Computed values

| crystal | space group | case | functional | remark | result |
|---|---|---|---|---|---|
| wurtzite GaN | - | substitutional P impurity at the N site neighboring a substitutional Mn impurity at the Ga site (P_N–Mn_Ga), charge +1, spin 3/2, about Cs symmetry, nucleus: Ga with 4 N at 1.92 to 1.98 Å, 2.89 Å from the atom with the most spin, mean of 2 alike | r2SCAN on HSE06 geometries | the sign means little, as η is near 1 | quadrupole coupling eQVzz/h of ⁶⁹Ga 15.0 MHz |
| β-Ga₂O₃ | C2/m | substitutional Rh impurity at the Ga site (Rh_Ga), charge +1, spin 1/2, on the Ga site with 6 O at a mean 2.00 Å, about Cs symmetry, nucleus: Ga with 6 O at 1.92 to 2.13 Å, 3.12 Å from the atom with the most spin, mean of 2 alike | DD-PBE0 on HSE06 geometries | - | quadrupole coupling eQVzz/h of ⁶⁹Ga 10.9 MHz; net spin on the atom (in its Voronoi cell) 0.001 electrons |